| formula | space group | system | functional | remark | result |
|---|---|---|---|---|---|
| AsSbSc₂ | P6₃/mmc | neutral Liᵢ, 32-atom host supercell | r2SCAN | - | largest displacement magnitude among host-lattice atoms 0.131 Å |
| AuBaGeIn₂ | I4mm | - | rev-vdW-DF2 | - | DOS within ~0.4 eV of EF 0.360 states/eV per atom |
| Ir₂SbY₅ | I4/mcm | - | SCAN | - | DOS within ~0.4 eV of EF 0.819 states/eV per atom |
| S₄TeZr | P2/m | - | LDA | doubtful | hole effective mass mh* harmonically averaged over directions 0.245 mₑ |